Simulation summary

When Co2GeO4 (Fd-3m) is calculated with r²SCAN, the electronic DOS in a window of about ±0.4 eV centered on the Fermi energy is 0.524 states/eV per atom, the spin polarization near E_F is -100 % and the max. atomic spin moment m_s is 2.666 Bohr magnetons. In experiments on it, the ordered moment is 3.2 μB (cubic, for Co, 4.2 K). We ran PBE on a two-dimensional crystal of Cd2AsBr (uniaxial strain of +0.8% in the sheet plane, transverse to the shortest primitive vector) and found that its theoretical electronic band gap is 0.00 eV. We ran PBEsol on quartz (silicon dioxide) (P3_221) (+1.2% biaxial strain parallel to (0001)) (remark: doubtful) and found that its harmonic average of the effective mass of holes over crystal directions is 3.356 m0. When MgSnO2 (P4mm) is calculated with LDA, the theoretical E_g (direct) is 1.782 eV. When cubic strontium stannate (uniaxial ε_[111] = +2%, ε_⊥ = 0) is calculated with TPSS, the theoretical electronic band gap is 1.11 eV. In experiments on unstrained SrSnO3 (perovskite, Pnma), the optical gap is 4.06 eV. We ran PBE on SbRuFe2O6 (R3) and found that its density is 6.213 g/cc, its average distance from each atom to its closest neighbor is 1.997 Å, its unit-cell edge length a is 5.283 Å, its c is 14.28 Å and its mean distance between the antimony site and the 6 closest atoms is 2.245 Å. When sodium lanthanum titanate (I-42m) (+2.4% biaxial strain parallel to (001)) is calculated with PBEsol, the elastic strain energy is 12.28 meV atom⁻¹ and the mean in-plane normal stress in the tension-positive convention is 7.250 GPa. We ran WC on SiSH2 (P4/mmm) and found that its theoretical electronic band gap is 0.00 eV. When InGaAlN3 (Cm) is calculated with PBEsol, the density is 5.724 g/cc, the average distance from each atom to its closest neighbor is 1.942 Å, the unit-cell edge length a is 10.84 Å, the b-axis length is 3.247 Å, the c is 4.621 Å and the angle β between the conventional lattice vectors a and c is 115.2 deg. When HfTi3Ge2Si6 (P2) (+0.75% biaxial strain parallel to (001)) is calculated with PBE, the unit-cell edge length a is 4.968 Å, the b-axis length is 8.532 Å, the c is 5.024 Å, the density is 5.702 g/cc, the average distance from each atom to its closest neighbor is 2.600 Å and the smallest first-neighbour distance of silicon is 2.577 Å. When Mg5Sn2O7 (C2/m) is calculated with PBE+D3(BJ), the volume is 12.5 Å³/atom. We ran PBE on Ta2MoGa (Fm-3m) (using the Ta2MoLi cell parameters) and found that its D(E_F) is 1.322 states/eV per atom and its Fermi velocity averaged over the Fermi surface is 2.803 10⁵ m/s. We ran PBE on CoPdNi2Ge4 (Pm) and found that its electronic DOS in a window of about ±0.2 eV centered on the Fermi energy is 0.326 states/eV per atom. When PdNi2 (P-3m1) is calculated with EAM (force field) (remark: without LO-TO splitting), the highest-frequency Γ mode without LO–TO splitting is 259 cm-1. We ran WC on ZrMoC2 (P4/mmm) (using the TaMoC2 cell parameters) and found that its electronic DOS in a window of about ±0.2 eV centered on the Fermi energy is 0.392 states/eV per atom and its Fermi velocity averaged over the Fermi surface is 6.599 10⁵ m/s. We ran TPSS on rock salt europium(II) sulfide (remark: doubtful) and found that its electronic DOS in a window of about ±0.2 eV centered on the Fermi energy is 0.826 states/eV per atom and its spin polarization near E_F is 83.51 %. We ran PBE on TaBiAs2O10 (Pm) and found that its volume is 13.5 Å³/atom. We ran PBE+U on Ag5FeSi2O8 (C2) and found that its heat of formation is -1.54 eV/atom. We ran GFN1-xTB (tight binding) on titania-II (Pbcn) and found that its harmonic average of the effective mass of holes over crystal directions is 1.050 m0. In experiments on TiO2 (anatase, I41/amd), the hole mass is 0.8 m_e. When Ta3WC4 (C2/m) (C2/m chemical order, 46% hetero-pairs) is calculated with PW91, the electronic DOS in a window of about ±0.4 eV centered on the Fermi energy is 0.287 states/eV per atom. When NaSr2O6I (Fm-3m) is calculated with PBEsol, the theoretical electronic band gap is 2.61 eV. We ran rVV10 on ZrPtS4 (C2/m) (ε_[001] = +0.8%, uniaxial) and found that its volume is 21.5 Å³/atom. We ran r²SCAN on NiAg3 (I4/mmm) and found that its volume is 15.5 Å³/atom. When CdZn3SSe3 (R3m) (-2% uniaxial strain along [1-100]) is calculated with LDA, the harmonic average of the effective mass of holes over crystal directions is 0.243 m0, the elastic strain energy is 2.146 meV atom⁻¹ and the uniaxial normal stress (compression negative) is -1.445 GPa. When Al2NP (R3m) (+1.5% biaxial strain parallel to (0001)) is calculated with PBE, the elastic strain energy is 4.766 meV atom⁻¹ and the mean in-plane normal stress in the tension-positive convention is 3.285 GPa. When PbBeSSe (Pmm2) is calculated with PBEsol, the heat of formation is -0.44 eV/atom. We ran optB86b-vdW on V2STe2 (P-6m2) (antiferromagnetic order between adjacent (0001) planes) (remark: doubtful: it includes the strain energy of another functional's geometry) and found that its ΔE with respect to the FM-initialized state is 0.23 meV per V atom. When EuSnN2 (P3m1) (+1.6% biaxial strain parallel to (0001)) is calculated with PBE, the lattice strain perpendicular to the (0001) planes is -1.993 %. We ran RPBE on Li4C2PN3 (Amm2) (uniaxial ε_[001] = +2.4%, ε_⊥ = 0) and found that its theoretical electronic band gap is 2.57 eV. We ran LDA on a two-dimensional crystal of copper monoselenide (using the FeSe cell parameters) and found that its electronic DOS in a window of about ±0.2 eV centered on the Fermi energy is 0.592 states/eV per atom. When GaAlAsP (Pm) (ε_[010] = -4.5%, uniaxial) is calculated with PBE, the CBM effective mass is 0.31 m0. We ran HSE03 on a two-dimensional crystal of WMoTe4 (uniaxial strain of +3% parallel to the shortest primitive vector) (remark: doubtful: the k-points may have missed a band edge, or a crossing of bands) and found that its ionization energy is 5.07 eV.